{"formula": "MgTaNbO6", "sg": "P-421m, no. 113", "case": "uniaxial strain ∥ [001]: -0.8%", "xc": "r²SCAN", "mean transverse strain [%]": 0.241}
{"formula": "WC-type NbN", "sg": "P-6m2", "case": "-1% uniaxial strain along [0001]", "xc": "LDA", "mean transverse strain [%]": 0.188}
{"formula": "PtHg2", "sg": "P4/mmm", "case": "+3% uniaxial strain along [110]", "xc": "r²SCAN", "mean transverse strain [%]": -1.243}
{"formula": "LaCeBr6", "sg": "P-6", "case": "+3% uniaxial strain along [0001]", "xc": "GGA-PBE", "mean transverse strain [%]": -1.603}